Calculated properties

At the AM05 level, PtCoRuSi6 (Imm2, No. 44) shows a DOS within ~0.2 eV of EF of 0.212 states/eV per atom.

At the MACE-MPA-0 (machine-learned potential) level, ZrHfPbBaO6 (I-4, No. 82) shows a frequency of the lowest Γ-point optical mode (negative values denote imaginary frequencies) of -62.71 cm^-1.

According to PBEsol, Ga2InSc3N6 (P3m1, No. 156) (-3.6% biaxial strain in the (0001) plane) (remark: without LO-TO splitting) has a highest optical phonon frequency at Γ of 706 cm^-1.

At the PET-OMat-S (machine-learned potential) level, ordered Hf0.5Ti0.5O2 (P4/mmm, No. 123) shows an average volume per atom of 10.2 Å3/atom.